DFT results

According to r²SCAN, C replacing N (CN) in cubic zirconium(III) nitride (12.5% C) has a length of lattice vector a of 4.604 Å, an avg. dopant–NN distance (6 neighbors) of 2.277 Å and a relative change in volume per atom of 1.103 %. According to r²SCAN, the monoclinic SnGeSiN₄ (010) surface [P2₁/m, monoclinic] (6.3 Å film) has an ionization energy of 6.1 eV. According to PBEsol, As replacing S (AsS) in tetragonal magnesium thioindate [I4₁/amd, tetragonal] (1 in 16) (remark: doubtful) has a total spin moment ms of the cell of 0.221 μB and a largest local magnetic moment (spin contribution) of 0.057 μB. According to PBEsol, a neutral vacant Cu site (VCu) in cubic Cu₃Pt [Pm3̄m, cubic] (32-atom cell) has an average outward displacement of the defect's nearest neighbors of -0.025 Å and a largest displacement of a host atom of 0.035 Å. According to HSE06, rhombohedral Mg₂CdZnO₄ [R3m, rhombohedral] has a calculated smallest direct gap of 2.864 eV. According to WC, rhombohedral K₂Pb₃P [R3̄m, rhombohedral] (remark: doubtful) has an electronic density of states near the Fermi level (within about 0.4 eV) of 0.420 states/eV per atom. According to HSE06, the orthorhombic In₃PAsSb (100) surface [Imm2, orthorhombic] (6.5 Å film) has an E_vac − E_CBM of 4.3 eV. According to PBE, a neutral Zr-on-Hf antisite defect (ZrHf) in a sheet of HfZrS₂Te₂ (36-atom cell) has a thickness between the outermost atoms of 3.276 Å and a largest displacement of a host atom of 0.040 Å. At the LDA level, a neutral vacant Te site (VTe) in trigonal ordered ZnSe₀.₅Te₀.₅ [P3m1, trigonal] (36-atom cell, from the pure elements) (remark: doubtful: it includes the strain energy of another functional's geometry) shows a defect formation enthalpy ΔHf of 3.6 eV. At the PET-MAD-S 1.6 (machine-learned potential) level, LiNbO3-type zinc tin trioxide [R3c, rhombohedral] shows an average volume per atom of 11 Å³ per atom. According to PBE, a neutral vacant Si site (VSi) in orthorhombic silicon(IV) oxide [Fddd, orthorhombic] (36-atom cell, Si-rich) (remark: doubtful: it includes the strain energy of another functional's geometry) has a defect formation enthalpy ΔHf of 15.3 eV. At the HSE06@PBE level, the (010) surface of CdZnSe2 [Pmc21] (14.4 Å film) shows an E_vac − E_CBM of 4.1 eV.